Calculated properties

Task: estimate the DFT-PBEsol result for an O-for-B substitution (site 3 of 3) in hP12-WB₂ (P6₃/mmc) (12.5% O).
Answer: mean density of states in a window of roughly ±0.4 eV centred on E_F 0.336 states/eV per atom

Task: estimate the DFT-PBEsol result for the O2 Ti1(001) surface (Pnma) (9.0 Å film).
Answer: EA 4.0 eV
Measurements on O2 Ti1 (rutile, P42/mnm) find an electron affinity of 3.9 eV (approximate).

Q: What does DFT-PBEsol give for ordered Hf₀.₅Ti₀.₅O₂ (C2/m)?
A: The minimum nearest-neighbour distance is 1.924 angstrom.

Task: estimate the DFT-PBE result for the ordered MgS₀.₅Se₀.₅(11-20) surface (R-3m) (7.5 Å film).
Answer: ionization potential 5.1 eV

Q: What does HSE06@PBE give for Br1 Ca1 Cl1 (P2/m)?
A: The calculated electronic band gap is 6.4 eV.

Q: What does RPBE give for an Al-for-Si substitution (site 2 of 2) in Pd2 Si1 (P31m) (1 in 9) (remark: doubtful: it includes the strain energy of another functional's geometry)?
A: The substitution energy is -0.1 eV.

Q: What does DFT-PBE give for the ordered Sn₀.₅Si₀.₅(100) surface (I-4m2) (8.0 Å film)?
A: The E_vac − E_F is 4.2 eV.

Q: What does HSE06@PBE give for the Bi2 O2 Se1(101) surface (I4/mmm) (11.1 Å film)?
A: The ionization potential is 5.1 eV.
As measured, Bi2 O2 Se1 (I4/mmm) has an ionisation energy of 5.1 eV (n-type, valence band level).

Task: estimate the DFT (LDA) result for Pd2HgCoO4 (C2/m).
Answer: lattice constant a 11.84 angstrom, b lattice parameter 2.799 angstrom, cell length c 5.947 angstrom, mass density 9.057 g/cm3, mean nearest-neighbor separation 1.918 angstrom and conventional unit cell angle β 93.20 deg

Task: estimate the DFT-PBEsol result for Mg1 O3 Ti1 (R32).
Answer: direction-averaged optical dielectric constant 5.322

Q: What does DFT-r2SCAN give for ordered PbSe₀.₅S₀.₅ (P4/mmm)?
A: The Debye temperature from elastic constants is 214.3 K.

Task: estimate the DFT-r2SCAN result for the Al1 Mg1 Pt2(001) surface (P2₁) (10.0 Å film) (remark: doubtful).
Answer: mean density of states in a window of roughly ±0.2 eV centred on E_F 0.384 states/eV per atom